First-principles data

DFT-r2SCAN predicts that the V_Ga× defect (site 2 of 5) in AlGa5P5Sb [Pmm2, orthorhombic] (24 atoms per supercell) has an avg. 1NN radial relaxation around the defect (+ outward, − inward) of -0.042 Å and a maximum displacement of a host atom from its unrelaxed position of 0.136 Å.

DFT-r2SCAN predicts that a neutral Mg-on-Pt antisite (site 2 of 3) in Mg2Pt5Au [Pbam] (32-atom cell) has an avg. 1NN radial relaxation around the defect (+ outward, − inward) of 0.009 Å and a maximum displacement of a host atom from its unrelaxed position of 0.111 Å.

DFT-r2SCAN predicts that the Si_Se× defect (site 1 of 2) in La6P2Se3Si [C2/m, monoclinic] (36 atoms per supercell) has an avg. 1NN radial relaxation around the defect (+ outward, − inward) of -0.056 Å and a maximum displacement of a host atom from its unrelaxed position of 0.062 Å.

DFT-r2SCAN gives the Co_Zr× defect in intermetallic Sc2ZrCo3 [P-3m1, trigonal] (36 atoms per supercell) an avg. 1NN radial relaxation around the defect (+ outward, − inward) of -0.124 Å and a maximum displacement of a host atom from its unrelaxed position of 0.158 Å.

DFT-r2SCAN gives the V_Se× defect (site 3 of 3) in Ge6Se5Te [Cm, monoclinic] (36 atoms per supercell) an avg. 1NN radial relaxation around the defect (+ outward, − inward) of -0.178 Å and a maximum displacement of a host atom from its unrelaxed position of 0.648 Å.

rVV10 gives the V_Ga× defect (site 8 of 8) in Ga8S2Se3Te3 [Cm, monoclinic] (32 atoms per supercell) an avg. 1NN radial relaxation around the defect (+ outward, − inward) of -0.249 Å and a maximum displacement of a host atom from its unrelaxed position of 1.174 Å.

DFT-r2SCAN predicts that the V_Mg× defect in ordered CaMg1.5Zn0.5 [R-3m, rhombohedral] (24 atoms per supercell) has an avg. 1NN radial relaxation around the defect (+ outward, − inward) of -0.011 Å and a maximum displacement of a host atom from its unrelaxed position of 0.107 Å.

DFT-r2SCAN predicts that the V_Si× defect (site 4 of 4) in ruthenium cobalt silicide RuCo7Si8 [R3, rhombohedral] (32 atoms per supercell) (remark: doubtful: the result may have an error that comes from the set-up or the analysis) has an avg. 1NN radial relaxation around the defect (+ outward, − inward) of -0.013 Å.

DFT-r2SCAN gives a neutral Zn vacancy (next to 2 Ta and 10 Zn) in TaZn7 [Fm-3m] (32-atom cell) an avg. 1NN radial relaxation around the defect (+ outward, − inward) of -0.196 Å and a maximum displacement of a host atom from its unrelaxed position of 1.530 Å.

DFT-r2SCAN predicts that the V_Si× defect (site 6 of 6) in GeSi3Sn2 [P3m1, trigonal] (36 atoms per supercell) has an avg. 1NN radial relaxation around the defect (+ outward, − inward) of -0.575 Å and a maximum displacement of a host atom from its unrelaxed position of 2.070 Å.

DFT-r2SCAN predicts that the In_Sb× defect (site 1 of 4) in GaIn4PSb4 [Cm, monoclinic] (30 atoms per supercell) has an avg. 1NN radial relaxation around the defect (+ outward, − inward) of -0.031 Å and a maximum displacement of a host atom from its unrelaxed position of 0.104 Å.

DFT-r2SCAN gives the V_Ge× defect in palladium gallium germanide Pd4Ga3Ge [R3, rhombohedral] (32 atoms per supercell) an avg. 1NN radial relaxation around the defect (+ outward, − inward) of -0.040 Å and a maximum displacement of a host atom from its unrelaxed position of 0.147 Å.

DFT-r2SCAN predicts that the V_As× defect (site 1 of 2) in ordered GaAs0.4Sb0.6 [Cm, monoclinic] (30 atoms per supercell) (remark: doubtful: a label or description may not fit the structure that was computed) has an avg. 1NN radial relaxation around the defect (+ outward, − inward) of -0.639 Å and a maximum displacement of a host atom from its unrelaxed position of 2.499 Å.

DFT-r2SCAN gives a neutral Ba vacancy (next to 4 Ba and 4 Sr) in Ba3Sr [Cmcm] (32-atom cell) an avg. 1NN radial relaxation around the defect (+ outward, − inward) of -0.194 Å and a maximum displacement of a host atom from its unrelaxed position of 0.240 Å.

DFT-r2SCAN gives a neutral Zn-on-Zr antisite (13-fold site) in Zr4AgZn [P4/mmm] (24-atom cell) an avg. 1NN radial relaxation around the defect (+ outward, − inward) of -0.095 Å and a maximum displacement of a host atom from its unrelaxed position of 0.324 Å.

DFT-r2SCAN gives a neutral Sb vacancy (site 1 of 2) in GaAl5As4Sb2 [P3m1] (48-atom cell) an avg. 1NN radial relaxation around the defect (+ outward, − inward) of -0.212 Å and a maximum displacement of a host atom from its unrelaxed position of 0.460 Å.